Computed values

r2SCAN meta-GGA gives Mg2GeSiN4 in Pc, no. 7 a unit-cell edge length a of 5.077 Å, a lattice parameter b of 6.531 Å and a unit cell dimension c of 5.376 Å. HSE06 hybrid DFT predicts that a sheet of SnGeBi4S8 in C2/m (2 layers) has an E_vac − E_VBM of 6.36 eV.